Computed values

Calculations on Te on O's site in α-Al2O3 in R-3c (net spin 0 μB at charge 0 and 1 μB at charge -1) with HISS (remark: one charge is never the lowest (negative U); one vibration describes it poorly; such values missed their lab check) yield a dimensionless Huang–Rhys coupling constant S for the defect relaxing in charge state 0 from its charge -1 geometry of 92, a ħΩ (charge 0, 0/-1 configuration coordinate) of 27 meV, a ħΩ (charge -1, 0/-1 configuration coordinate) of 32 meV and a 0 K emission peak width (FWHM) for capture of a VBM hole by the -1 charge state of 0.68 eV.

With HSE06, we obtain for a S-for-O substitution adjacent to a H interstitial defect in quartz (silica) in P3$_{2}$21 (M$_{tot}$ = 0 μ_B at q = +1, M$_{tot}$ = 1 μ_B at q = 0, metastable state at q = 0) (remark: one charge is never the lowest (negative U); one vibration describes it poorly; such values missed their lab check) a dimensionless Huang–Rhys coupling constant S for the defect relaxing in charge state +1 from its charge 0 geometry of 51, a ħΩ (charge +1, +1/0 configuration coordinate) of 84 meV, a ħΩ (charge 0, +1/0 configuration coordinate) of 49 meV and a 0 K emission peak width (FWHM) for capture of a VBM hole by the 0 charge state of 0.95 eV.

Calculations on Si on Hf's site next to interstitial H in monoclinic HfO2 in P21/c (net spin 0 μB at charge +1 and 1 μB at charge 0) with DD-r2SCAN (remark: one charge is never the lowest (negative U); one vibration describes it poorly; such values missed their lab check) yield a dimensionless Huang–Rhys coupling constant S for the defect relaxing in charge state +1 from its charge 0 geometry of 53, a ħΩ (charge +1, +1/0 configuration coordinate) of 57 meV and a ħΩ (charge 0, +1/0 configuration coordinate) of 31 meV.

Calculations on a Ni-for-La substitution in A-type lanthana (M$_{tot}$ = 2 μ_B at q = -1, M$_{tot}$ = 1 μ_B at q = -2, metastable state at q = -2) with DD-r2SCAN (remark: it has rearranged away from the named sites; one vibration describes it poorly; such values missed their lab check) yield a dimensionless Huang–Rhys coupling constant S for the defect relaxing in charge state -1 from its charge -2 geometry of 44, a ħΩ (charge -1, -1/-2 configuration coordinate) of 31 meV, a dimensionless Huang–Rhys coupling constant S for the defect relaxing in charge state -2 from its charge -1 geometry of 79 and a ħΩ (charge -2, -1/-2 configuration coordinate) of 18 meV.

With r2SCAN, we obtain for Al on B's site in h-BN in P63/mmc (net spin 0 μB at charge 0 and 1 μB at charge -1) (remark: one charge is never the lowest (negative U); one vibration describes it poorly; from an extrapolated curve; such values missed their lab check) a dimensionless Huang–Rhys coupling constant S for the defect relaxing in charge state -1 from its charge 0 geometry of 55.

With r2SCAN, we obtain for Se on O's site in β-Ga2O3 in C2/m (on the O site with 3 Ga neighbours at a mean 1.91 Å, net spin 0 μB at charge +2 and 1 μB at charge +1) (remark: a lower electronic state was found; one charge is never the lowest (negative U); one vibration describes it poorly; from an extrapolated curve; such values missed their lab check) a dimensionless Huang–Rhys coupling constant S for the defect relaxing in charge state +1 from its charge +2 geometry of 63.

With HISS, we obtain for C on Si's site next to Ge on Si's site in beta-Si3N4 in P63/m (net spin 1 μB at charge +1 and 0 μB at charge 0, in a metastable form at charge 0) (remark: one vibration describes it poorly; from an extrapolated curve; such values missed their lab check) a dimensionless Huang–Rhys coupling constant S for the defect relaxing in charge state +1 from its charge 0 geometry of 36.

Calculations on a S vacancy in zinc-blende ZnS (μ$_{tot}$(q = +1) = 1 μB, μ$_{tot}$(q = 0) = 0 μB) with DD-r2SCAN (remark: one charge is never the lowest (negative U); one vibration describes it poorly; such values missed their lab check) yield a dimensionless Huang–Rhys coupling constant S for the defect relaxing in charge state +1 from its charge 0 geometry of 140, a ħΩ (charge +1, +1/0 configuration coordinate) of 9 meV, a dimensionless Huang–Rhys coupling constant S for the defect relaxing in charge state 0 from its charge +1 geometry of 89, a ħΩ (charge 0, +1/0 configuration coordinate) of 14 meV and an emission linewidth at 0 K for electron capture by the +1 charge state of 0.25 eV.